Computed values

We ran DFT (LDA) on a (110) slab of VPd2Au2 in I4/mmm (film thickness 7.8 Å) and found that its DOS within ~0.2 eV of EF is 0.745 states/eV per atom. We ran hybrid DFT (HSE06) on ScInGaCrO6 in R3 and found that its V/N is 11 Å3/atom. When a Mg atom occupying a Na lattice site in Na4TcO5 in I4 (substituted fraction x = 1/12) is calculated with DFT (r2SCAN), the lattice parameter a is 7.020 Å, the c is 4.974 Å, the mean distance between the dopant and its 6 nearest neighbours is 2.197 Å and the ΔV/V (per-atom volumes) is -1.668 %. We ran DFT (r2SCAN) on a Sb atom occupying a Fe lattice site in FeB in Cmcm (substituted fraction x = 1/12) and found that its ΔE_sub is 6.4 eV.